formula  symmetry  functional  ΔE_g(ZPR) with r²SCAN phonons [meV]  zero-point plus thermal band-gap renormalisation at 300 K (r²SCAN phonons) [meV]  slope of E_g(T) near 300 K with phonons from r2SCAN [meV/K]
rhombohedral C3 Ga1 N1 Si3  R3m  r2SCAN's harmonic phonons, and in part a learned potential's expansion of a structure that it relaxed and DFT didn't  -226  -259  -0.227
full-Heusler Fe2TaAl  -  r2SCAN's harmonic phonons, and in part a learned potential's expansion of a structure that it relaxed and DFT didn't  -45  -74  -0.171
calcium-ferrite-type CaGa2O4  Pnma  r2SCAN's harmonic phonons, and in part a learned potential's expansion of a structure that it relaxed and DFT didn't  -588  -715  -0.861